Q: What does DFT-PBEsol give for Hf4Si4Te3S (I4mm)?
A: The mixing enthalpy with respect to P4/nmm HfSiS and P4/nmm HfSiTe is 35.84 meV per atom.